Calculated properties

## non-crystalline Al2O3 with 7.2 surface OH groups per square nanometer, reaction [C2H5O]* + Mo(NtBu)2(NMe2)2 → NMe2* + [C2H5O]Mo(NtBu)2(NMe2) (Mo(NtBu)2(NMe2)2 = bis(tert-butylimido)bis(dimethylamido)molybdenum) at a full inhibitor layer of ethanol (bound by EtOH + OH* → C2H5O* + H2O; 5.4 per nm²), 1.11 nm² periodic slab model
r²SCAN+rVV10 results
remark: not checked against measurements; from a constrained structure, not a true saddle; one patch of a glass that a learned potential made; the constraint may raise the top; the products lie above the transition state; the slab has a lower form
ETS relative to the separated reactants: 0.99 eV

## the gas-phase reaction Mg(guan)2 → Mg(guan) + guan, guan: N,N'-diisopropyl-2-dimethylamidoguanidinato
PBE0-D3(BJ) results
remark: not checked against measurements
bond dissociation enthalpy (BDE) at 298 K: 422.6 kJ/mol
ΔS of reaction at T = 298 K and p = 1 bar: 220 J/(mol K)

## hydrolytic Si–F bond cleavage by aqueous acid (H3O⁺) in the SiH2(SiH3)–F cluster model of halogen-etched Si, with 3 extra explicit water molecules and 1 M etchant, via an associative route
LC-ωPBE-D3(BJ)/SMD//B3LYP-D4 results
remark: this method missed its lab check; no saddle was found, so a constrained structure stands in for it; probably too high, as the hydronium must stay beside the bond
G(TS1) − G(separated reactants) for Si–O formation at 25 °C: 56.8 kJ/mol

## short-circuited TiN(111)/Hf0.5Zr0.5O2(001)/TiN(111) capacitor with a polar Pca2_1 film and Ti-terminated electrodes, 8 cation planes thick, ordered alloy, rock-salt TiN strained to fit the film, abrupt single-domain model, polarization counted from cubic fluorite, with 1/2 O removed for each outermost cation at its top interface, polarized away from the top interface, at the interface that the polarization points toward
r²SCAN+rVV10 results
remark: not checked against measurements; the film became distorted at an interface; the film reconstructed here
number of contacts per unit area between film O and electrode Ti atoms: 22.7 per nm²
smallest interatomic separation between film-side O and electrode-side Ti: 2.09 Å
average O–Ti contact length (O in the film, Ti in the electrode): 2.18 Å
number of contacts per unit area between film Hf and electrode Ti atoms: 12.6 per nm²
smallest interatomic separation between film-side Hf and electrode-side Ti: 2.87 Å
average Hf–Ti contact length (Hf in the film, Ti in the electrode): 3.27 Å

## gas-phase DEA reaction GaCl2 + e⁻ → GaCl + Cl⁻
CCSD(T)//ωB97X-D3(BJ) results
remark: not checked against measurements
thermochemical threshold at 0 K: -1.57 eV

## SnO2 (P42/mnm) with H on 1.04% of the O sites (5.7×10²⁰ cm⁻³), periodic array of neutral dopants, at the undoped r2SCAN lattice, no spin-orbit coupling
TASK on r²SCAN geometries results
remark: not checked against measurements
Fermi level relative to the conduction band minimum: 0.731 eV

## monoclinic HfO2 (P2_1/c, monoclinic), point defect Mo(i), charge +2, spin 1, about Ci symmetry, nucleus: Mo with 6 O at 2.05 to 2.37 Å and 2 Hf at 2.56 Å, part of the defect and with the most spin
r²SCAN on HSE06 geometries results
remark: not checked against measurements; the ground state is unsure
⁹⁵Mo quadrupolar coupling constant CQ: -12.3 MHz

## SnCl2⁻ + Br dissociation channel of isolated SnCl2Br⁻
ωB97M-V//ωB97X-D3(BJ) results
remark: not checked against measurements
ΔE_diss(0 K): 3.73 eV

## hexagonal La2O3 (P-3m1), N on O's site next to a vacancy of La, charge +1, spin 1/2, on the O site with 4 La at a mean 2.39 Å, about C1 symmetry, nucleus: La with 7 O at 2.30 to 2.78 Å, 3.73 Å from the atom with the most spin
r²SCAN on HSE06 geometries results
remark: the isotropic part lacks core polarization
A_iso(¹³⁹La): 22.4 MHz
anisotropic HF constant b of ¹³⁹La (defined by A∥ = a + 2b): 2.53 MHz

## (0001)-oriented β-Si3N4 with surface concentrations of 6.0 × 10¹⁴ NH2/cm² and 6.0 × 10¹⁴ NH/cm², N atom (in ClH3NSi; bonded to 2 H and Si; accepting an H bond from N) of the adsorbed product of the step N-SiHCl2* + NH3 → N-SiHCl(NH2)* + HCl (earlier: SiHCl3 binds at N-H and loses Cl as HCl), adsorbed at a surface density of 0.67 × 10¹⁴ per cm²
r²SCAN on r²SCAN+rVV10 geometries results
remark: the product may have lower forms
ground-state q_Bader(N): -1.62 e
QTAIM charge of N in the presence of the core hole, including the hole's charge: -1.40 e
adsorbate's uptake of Bader electrons in response to core ionisation (overstates the charge transfer): 0.13

## c-In2O3, point defect S(O), charge +3, spin 1/2, about C1 symmetry, nucleus: In with 5 O at 2.07 to 2.25 Å and 1 S at 2.63 Å, 2.63 Å from the atom with the most spin
HSE results
remark: this charge is never the stable one; the isotropic part lacks core polarization
isotropic hyperfine coupling constant a_iso for ¹¹⁵In: -93.9 MHz
axial component of the ¹¹⁵In hyperfine tensor, (A∥ − a_iso)/2: 2.92 MHz

## gas-phase dissociative electron attachment e⁻ + Sb(vinyl)3 → Sb(vinyl)2 + C2H3⁻
r²SCAN-D4//ωB97X-D3(BJ) results
remark: not checked against measurements
thermochemical threshold at 0 K: 1.94 eV